First-principles data

Compound	Symmetry	Case	Theory	Remark	Result	observed
cubic CsBr(110)/antifluorite Na2Te(110) interface	-	-	r²SCAN+rVV10	-	ideal work of separation 0.249 J/m^2; shortest distance across the interface 2.96 Å; dipole-induced potential shift at the interface -0.960 eV	-
Ta4C2N	#164	-	r²SCAN+rVV10	-	crystal density 15.04 g/cm^3; decomposition energy ΔEd (compound minus competing phases) 80 meV atom⁻¹; cohesive energy 8.51 eV atom⁻¹; Fermi-level density of states 0.44 per eV per atom	-
hexagonal Nb3Te4(11-20) contact on orthorhombic BaSi2O5(100)	-	-	r²SCAN+rVV10 with HSE06 band edges	this method failed a lab check: a barrier's change between two metals on one substrate	electron injection barrier 4.81 eV; hole injection barrier 1.87 eV	-
Zn2SiO5	Imm2	-	r²SCAN+rVV10	-	interfacial adhesion work W_adh with Ag(001) at the r²SCAN+rVV10 level 1.76 J/m^2; interfacial energy γ with the silver (001) surface calculated using r2SCAN+rVV10 0.69 J/m^2; r2SCAN+rVV10 wetting ratio with Ag(001) 0.69	-
CoNi	Pmma	-	r2SCAN	-	magnetic moment 1.3 μB/atom	Co0.5Ni0.5 (alloy, fcc, Fm-3m): saturation moment per atom = 1.173 μB (298 K)
cubic CsCl(110)/rhombohedral InGaZnO4(11-20) interface	-	-	r²SCAN+rVV10	-	ideal work of separation 0.554 J/m^2; shortest distance across the interface 2.45 Å; dipole-induced potential shift at the interface -1.44 eV	-
tetragonal BiOBr(001) on an orthorhombic CaTiO3(010) substrate	-	-	r²SCAN+rVV10 with HSE06 band edges	-	barrier height for holes going from BiOBr to CaTiO3 -0.836 eV; barrier height for electrons going from CaTiO3 to BiOBr -1.97 eV	-
Tl2Ge2O7	#92	-	r2SCAN	-	bulk modulus 139 GPa	-
TaW3	#71	-	r2SCAN	-	crystal density 18.62 g/cm^3; decomposition energy ΔEd (compound minus competing phases) 5 meV atom⁻¹; cohesive energy 8.06 eV atom⁻¹; Fermi-level density of states 0.34 per eV per atom	-
cubic CaSe(100)/orthorhombic SiSe2(110) interface, lattice match 2	-	-	r²SCAN+rVV10	-	ideal work of separation 0.266 J/m^2; shortest distance across the interface 3.17 Å; dipole-induced potential shift at the interface 0.433 eV	-
tetragonal LaOBr(001) on an orthorhombic CsPbBr3(010) substrate	-	-	r²SCAN+rVV10 with HSE06 band edges	-	barrier height for holes going from LaOBr to CsPbBr3 -1.99 eV; barrier height for electrons going from CsPbBr3 to LaOBr 1.37 eV	-
monoclinic BaBiO3(10-1) on a cubic ZnGa2O4(110) substrate	-	-	r²SCAN+rVV10 with HSE06 band edges	-	barrier height for holes going from BaBiO3 to ZnGa2O4 2.07 eV; barrier height for electrons going from ZnGa2O4 to BaBiO3 -1.76 eV	-
CaSnO3/AgNbO3 on SrTiO3(001)	-	-	a dielectric-dependent hybrid with spin–orbit coupling	-	barrier height for holes going from CaSnO3 to AgNbO3 -1.65 eV; calculated band gap of CaSnO3 5.19 eV; calculated band gap of AgNbO3 2.18 eV	-
Fm-3m SnTe(100) on Fm-3m PbTe(100)	-	-	r²SCAN+rVV10	-	ideal work of separation 0.639 J/m^2; shortest distance across the interface 3.20 Å; dipole-induced potential shift at the interface -0.000165 eV	-
cubic CaO(100) on a cubic BeS(100) substrate	-	-	r²SCAN+rVV10 with HSE06 band edges	-	barrier height for holes going from CaO to BeS -1.55 eV; barrier height for electrons going from BeS to CaO -0.316 eV	-
bilayer YPS4	-	-	r²SCAN+rVV10	this method failed a lab check: work of separation	W_sep 0.219 J/m^2	-
I-42d CuInS2(110) on Pnma YScO3(100)	-	-	r²SCAN+rVV10	-	ideal work of separation 1.13 J/m^2; shortest distance across the interface 2.07 Å; dipole-induced potential shift at the interface 1.32 eV	-
fcc Al(111) contact on orthorhombic Ba2ZnSb2(010)	-	-	r²SCAN+rVV10 with HSE06 band edges	this method failed a lab check: a barrier's change between two metals on one substrate	electron injection barrier 0.175 eV; hole injection barrier 0.440 eV	-
hexagonal CdS(11-20) on a rhombohedral RbYS2(10-14) substrate, lattice match 2	-	-	r²SCAN+rVV10 with HSE06 band edges	-	barrier height for holes going from CdS to RbYS2 -0.305 eV; barrier height for electrons going from RbYS2 to CdS -1.33 eV	-
ScZrOs2	#123	-	r2SCAN	-	crystal density 12.64 g/cm^3; decomposition energy ΔEd (compound minus competing phases) 11 meV atom⁻¹; cohesive energy 6.99 eV atom⁻¹; Fermi-level density of states 0.43 per eV per atom	-
cubic KBr(100)/cubic SnTe(100) interface	-	-	r²SCAN+rVV10	-	ideal work of separation 0.345 J/m^2; shortest distance across the interface 3.50 Å; dipole-induced potential shift at the interface -0.902 eV	-
tetragonal Y2BiO2(103)/cubic ZrN(100) interface	-	-	r²SCAN+rVV10	-	ideal work of separation 1.45 J/m^2; shortest distance across the interface 2.12 Å; contact potential difference Φ(Y2BiO2) − Φ(ZrN) 1.35 eV	-
AlF3(11−20) with an Ir(111) overlayer	-	-	r²SCAN+rVV10	this method failed a lab check: a work of adhesion's change between two substrates	ideal work of separation 0.290 J/m^2; work of adhesion (lesser of the work of separation and twice the metal surface energy) 0.294 J/m^2; Young's contact angle 154 °	-
Ti4GaC5	P3m1	partner: Ru(0001), face: (0 0 1)	r²SCAN+rVV10	-	interfacial adhesion work W_adh with Ru(0001) at the r²SCAN+rVV10 level 4.23 J/m^2; r2SCAN+rVV10 wetting ratio with Ru(0001) 0.66	-
Zr6CuSn2	#140	-	r²SCAN+rVV10	-	E_form -0.4 eV atom⁻¹	-
cubic FeCo(110)/tetragonal ZnF2(100) interface	-	-	r²SCAN+rVV10	-	shortest distance across the interface 1.96 Å; dipole-induced potential shift at the interface -0.388 eV	-
La3CuO6	#10	partner: Au(111)	a learned potential, on a structure that it relaxed and DFT didn't	-	interfacial work of adhesion to (111)-oriented gold, with both relaxation and energies from an ML potential rather than DFT 1.04 J/m^2	-
C49-TiSi2/Si(110) metal-semiconductor junction	-	-	r²SCAN with HSE06 band edges	-	electron injection barrier 0.428 eV; hole injection barrier 0.691 eV	-
tetragonal BiOBr(001) on a trigonal Sm2O2S(0001) substrate, lattice match 2	-	-	r²SCAN+rVV10 with HSE06 band edges	4f levels left out	barrier height for holes going from BiOBr to Sm2O2S -2.00 eV; barrier height for electrons going from Sm2O2S to BiOBr -3.14 eV	-
hexagonal AuSn(10-11)/trigonal MgI2(0001) interface	-	-	r²SCAN+rVV10	this method failed a lab check: work of separation	ideal work of separation 0.304 J/m^2	-
fcc Ag(100)/cubic ZnGa2O4(100) interface	-	-	r²SCAN+rVV10	-	shortest distance across the interface 2.21 Å; dipole-induced potential shift at the interface -1.40 eV	-
C2/m TaAs2(10-1) on Pmmn CuTe(001)	-	-	r²SCAN+rVV10	-	ideal work of separation 0.297 J/m^2; shortest distance across the interface 3.36 Å; contact potential difference Φ(TaAs2) − Φ(CuTe) 0.552 eV	-